Computed values

We ran r2SCAN on La8RuZn2 in C2/m, monoclinic and found that its ΔE_f is -0.2 eV/atom.
We ran r2SCAN on MoTa2Ti2 in C2/m, monoclinic and found that its ΔE_f is 0.0 eV/atom.
We ran r²SCAN+rVV10 on Cl6KSbTl2 in R3, rhombohedral and found that its ΔE_f is -1.4 eV/atom.
We ran r2SCAN on Au4BaSn in C2/m, monoclinic and found that its ΔE_f is -0.5 eV/atom.
When CsKLi4Sb2 in Pmm2, orthorhombic is calculated with r²SCAN+rVV10, the ΔE_f is -0.7 eV/atom.
We ran r2SCAN on FeGa2S2Se2 in C2, monoclinic and found that its ΔE_f is -0.7 eV/atom.
When AgBr4K in C2/c, monoclinic is calculated with r²SCAN+rVV10, the ΔE_f is -0.8 eV/atom.
When AlLaZn2 in Cmcm, orthorhombic is calculated with r2SCAN, the ΔE_f is -0.4 eV/atom.
When NaAgZrS3 in P21/m is calculated with r2SCAN, the ΔE_f is -1.3 eV/atom.
We ran r2SCAN on Cu4Ga3Sc2 in Cmce, orthorhombic and found that its ΔE_f is -0.4 eV/atom.
We ran r²SCAN+rVV10 on Ca3LaSe4 in I4/mmm and found that its ΔE_f is -2.3 eV/atom.
When AtBa8Bi5 in I-4, tetragonal is calculated with r²SCAN+rVV10, the ΔE_f is -1.3 eV/atom.